When thermal ALD of Ni on Ni(111) from Ni(Me-amd)2, then N2O (doses: 10 Pa for 2 s then 100 Pa for 10 s, with 5 s purges, Me-amd: N,N'-dimethylacetamidinate) is calculated with a mean-field microkinetic model on rev-vdW-DF2 (worse than guessing on published processes) (remark: this model missed its lab check; may miss an oxide, with no Hubbard U; the model has no sink for the precursor's carbon, so any that stays limits growth; self-limited growth), the net per-cycle Ni growth at 300 °C is 2.2 atoms/nm² and the net per-cycle Ni growth at 400 °C is 4.2 atoms/nm².